Computed values

r²SCAN gives NaCuSe (P63/mmc, #194) a shear modulus of 24 GPa and a Young's modulus of 61 GPa. r²SCAN predicts that YWO4 (P2/c, #13) has a shear modulus of 70 GPa and a Young's modulus of 185 GPa. r²SCAN+rVV10 gives Ba7Bi3O2 (I4/mmm, #139) a shear modulus of 19 GPa and a Young's modulus of 49 GPa. r²SCAN predicts that CaGe2O5 (Pbca) has a shear modulus of 57 GPa and a Young's modulus of 145 GPa. r²SCAN+rVV10 gives Au8RuSb7F48 (P-1, #2) a shear modulus of 8 GPa and a Young's modulus of 21 GPa. r²SCAN predicts that Cd2Si2AsP3 (C2, #5) has a shear modulus of 40 GPa and a Young's modulus of 104 GPa. r²SCAN gives Ca5Ge2Po2 (I41/acd, #142) a shear modulus of 29 GPa and a Young's modulus of 70 GPa. r²SCAN predicts that ScTlB (R-3m, #166) has a shear modulus of 57 GPa and a Young's modulus of 142 GPa. r²SCAN predicts that LiHfRh4Ga2 (P4/mmm, #123) has a shear modulus of 89 GPa and a Young's modulus of 231 GPa. r²SCAN+rVV10 predicts that Hf6AgHg (Pm-3, #200) has a shear modulus of 67 GPa and a Young's modulus of 169 GPa. r²SCAN+U gives LiTi7V7O24(SO4) (P1) a shear modulus of 43 GPa and a Young's modulus of 114 GPa. r²SCAN predicts that Sr2Ag2O5 (P42/m) has a shear modulus of 34 GPa and a Young's modulus of 90 GPa.